- amorphous MoO₃ with 4.1 OH/nm² (model of the native oxide on Mo), trichloro(cyclopentadienyl)hafnium adsorbed, 1.46 nm² cell: r2SCAN+rVV10 (remark: one patch of a glass that a learned potential made) closest Hf···O contact, Hf of the molecule to O of the surface 2.19 Å, closest Cl···H contact, Cl of the molecule to H of the surface 2.13 Å, maximum adsorption-induced Hf–Cl bond stretching in the molecule 9 %, adsorbate net charge from Bader analysis 0.11 e
- model SiOCH: methylated a-SiO₂, 2.8 Si-CH₃ nm⁻², 1.4 OH nm⁻², HfI4 adsorbed, 1.45 nm² cell: r2SCAN+rVV10 (remark: one patch of a glass that a learned potential made; the slab may have a lower form) closest Hf···O contact, Hf of the molecule to O of the surface 2.38 Å, maximum adsorption-induced Hf–I bond stretching in the molecule 7 %, adsorbate net charge from Bader analysis 0.03 e